transition-state theory on rev-vdW-DF2//r2SCAN+rVV10 predicts that the reaction O-[C3H9Si]* + Ru(EtCp)2 → O-Ru(EtCp)* + [C3H9Si]EtCp (Ru(EtCp)2 = bis(ethylcyclopentadienyl)ruthenium) at a full inhibitor layer of (dimethylamino)trimethylsilane (bound by SiMe3(NMe2) + H* → SiC3H9* + C2H7N; 2.8 per nm²) on a-SiO2 slab with 4.1 surface OH per nm² (lateral cell area 1.45 nm², under 10 Pa of gas) (remark: not checked against measurements; from a constrained structure, not a true saddle; one patch of a glass that a learned potential made; the final products' energy is unknown; the slab has a lower form; with estimated vibrations) has a log10(net TOF / s⁻¹) at 150 °C, without competing reactions of -55.9, a log10(net TOF / s⁻¹) at 250 °C, without competing reactions of -45.8 and a log10(net TOF / s⁻¹) at 350 °C, without competing reactions of -39.0.